Calculated properties

At the RPBE//rev-vdW-DF2 level, the reaction Ni(dmap)2* → Ni(CH3N(CH3)CH2C(CH3)O)(dmap)* + H* on Al/Ni-terminated NiAl(110) precovered with 1.8 dmap per nm² (1.64 nm² cell, dmap: 1-dimethylamino-2-propoxide) (remark: the barrier may be too high, as the path starts above the reactants' lowest state; the layer rearranges into a higher form than its reference, and a lower one may exist; the search may have missed a lower arrangement of the layer) shows an E_TS relative to the gas-phase reactant of 2.82 eV.
At the rev-vdW-DF2 level, N2* dissociation to 2 N* on NH/Mo(321) at a coverage of 12.6 NH/nm² (1.11 nm² cell) (remark: this method missed its lab check on clean surfaces' barriers; the barrier may be too high, as the path starts above the reactants' lowest state; the layer rearranges into a higher form than its reference, and a lower one may exist; any barrier to entering the layer is left out) shows an E_TS relative to the gas-phase reactant of 0.20 eV.
At the r²SCAN+rVV10//rev-vdW-DF2 level, *RuCl4 → *RuCl3 + *Cl on Ru(0001) predosed with boron to 23.6 atoms nm⁻² (1.02 nm² cell) (remark: the same calculation in rev-vdW-DF2 missed its lab check on clean surfaces' barriers; the layer has a lower arrangement that the search missed; the barrier may be far too high, as the path may not begin at the reactant's lowest pose; the layer rearranges into a higher form than its reference, and a lower one may exist; the search may have missed a lower arrangement of the layer; may be bound too weakly, as this method favours another spin) shows an E_TS relative to the gas-phase reactant of -4.21 eV and a coverage-induced shift of the transition-state energy from its clean-surface value, both relative to the gas phase of 2.23 eV.
According to RPBE//rev-vdW-DF2, the reaction HCHO* → CH2* + O* on Ir(111) precovered with 3.1 acac per nm² (1.61 nm² cell, acac: acetylacetonate) (remark: the layer has a lower arrangement that the search missed; the barrier may be too high, as the path starts above the reactants' lowest state; the search may have missed a lower arrangement of the layer) has an E_TS relative to the gas-phase reactant of 2.13 eV.
According to optB88-vdW//rev-vdW-DF2, Ru(CO)5* → Ru(CO)4* + CO* on H-precovered, Al-terminated RuAl(100) (16.1 H/nm²) (1.61 nm² cell) (remark: the same calculation in rev-vdW-DF2 missed its lab check on clean surfaces' barriers; any barrier to entering the layer is left out) has an E_TS relative to the gas-phase reactant of -2.09 eV.
According to optB88-vdW//rev-vdW-DF2, HCOOH(ad) → CHOH(ad) + O(ad) on Cp/Rh(211) (Cp precoverage 1.7 × 10¹⁴ cm⁻²) (1.78 nm² cell) (remark: the same calculation in rev-vdW-DF2 missed its lab check on clean surfaces' barriers; the barrier may be too high, as the path starts above the reactants' lowest state; the search may have missed a lower arrangement of the layer; any barrier to entering the layer is left out) has an E_TS relative to the gas-phase reactant of 0.13 eV.
According to rev-vdW-DF2, the reaction SiCl4* → SiCl3* + Cl* on Si-terminated MnP-type RhSi(011) (axes b < a < c) precovered with 3.8 CH2CHCH2 per nm² (1.58 nm² cell) (remark: this method missed its lab check on clean surfaces' barriers; counts from the reactant's rearranged layer; the top may be too high, as its layer is in a higher form than the reactant's; the barrier may be too low, as DFT didn't follow the whole path) has an E_TS relative to the gas-phase reactant of 1.67 eV.
According to r²SCAN+rVV10//rev-vdW-DF2, the reaction CoH(PF3)4* → CoH(PF3)3* + PF3* on Co/Si-terminated CoSi(100) precovered with 2.6 PF3 per nm² (1.56 nm² cell) (remark: the same calculation in rev-vdW-DF2 missed its lab check on clean surfaces' barriers; the energy of spin polarization is rev-vdW-DF2's; any barrier to entering the layer is left out; an earlier saddle may be higher; the slab's lower magnetic state isn't used) has an E_TS relative to the gas-phase reactant of -0.98 eV.